DFT results

- TaNi5 (#216): EAM (force field) (remark: without LO-TO splitting) highest optical phonon frequency at Γ 463 cm-1
- CaAg2In (#225): HSE06 N(E) within ~0.2 eV of EF 0.371 states/eV per atom
- Al4N3P (Pm): LDA (remark: doubtful: it includes the strain energy of another functional's geometry) ΔHf -1.34 eV per atom
- Co2P2SeS (P21): PBEsol volume 13.4 Å^3/atom